First-principles data

Q: What does r2SCAN+rVV10 give for P-3m1 Ta2C(0001) on Cmcm KCuO2(110) (remark: this method failed a lab check: work of separation)?
A: The work of separation is 5.72 J/m².

Q: What does r2SCAN+rVV10 give for P63mc BeO(0001)A on R-3c Al2O3(01-12)?
A: The work of separation is 1.83 J/m², the shortest distance across is 1.68 Å and the interface dipole is -1.12 eV.

Task: estimate the r2SCAN+rVV10 result for I4/mmm Ba4As2O(101) on P-3m1 BaMg2As2(0001).
Answer: work of separation 0.773 J/m², shortest distance across 1.90 Å and interface dipole -1.60 eV

Q: What does r2SCAN+rVV10 give for a film of Mo (110) on YF3 (001) (β-YF3 type) (remark: this method failed a lab check: a work of adhesion's change between two substrates)?
A: The work of separation is 0.920 J/m², the work of adhesion (at most twice the metal's surface energy) is 0.916 J/m² and the contact angle is 137 degrees.

Task: estimate the r2SCAN+rVV10 result for a body-centered cubic Na (110)/cubic LaMg (110) stack, fit 3.
Answer: work of separation 0.840 J/m², shortest distance across 3.24 Å and contact potential -0.451 eV

Q: What does r2SCAN+rVV10 give for a cubic PtP2 (110)/cubic Si (100) stack, fit 4?
A: The work of separation is 2.47 J/m², the shortest distance across is 2.23 Å and the interface dipole is 0.00511 eV.

Q: What does r2SCAN+rVV10 give for F-43m InSb(110) on P212121 Rb2S5(001)?
A: The work of separation is 0.263 J/m², the shortest distance across is 2.65 Å and the interface dipole is 0.820 eV.

Task: estimate the r2SCAN+rVV10 result for Fm-3m Ag(111) on F-43m ZnS(111)A (remark: this method failed a lab check: work of separation).
Answer: work of separation 0.896 J/m²

Q: What does r2SCAN+rVV10 give for a 1T-PtTe2 (0001)/orthorhombic Cu3AsS4 (010) stack (remark: this method failed a lab check: work of separation)?
A: The work of separation is 0.364 J/m².

Task: estimate the r2SCAN+rVV10 result for a cubic KBr (110)/hexagonal BaNiO3 (11-20) stack.
Answer: work of separation 0.670 J/m², shortest distance across 2.50 Å and interface dipole -0.0685 eV

Q: What does r2SCAN+rVV10 give for an enargite-type Cu3PSe4 (010)/rhombohedral RbLaO2 (0001) stack?
A: The work of separation is 0.338 J/m², the shortest distance across is 3.47 Å and the interface dipole is 2.56 eV.

Q: What does r2SCAN+rVV10 give for a cubic Mo3Si (110)/cubic LaPd3 (110) stack?
A: The work of separation is 3.97 J/m², the shortest distance across is 2.58 Å and the contact potential is -0.322 eV.